Calculated properties

## Cd-Au-Zn compound CdAu2Zn (P4/mmm)
WC results
remark: doubtful: it relaxed to a cell whose proportions differ from the given one's by over 8%
DOS within ~0.2 eV of E_F: 0.238 states/eV per atom
mean carrier speed at the Fermi energy: 13.77 10⁵ m/s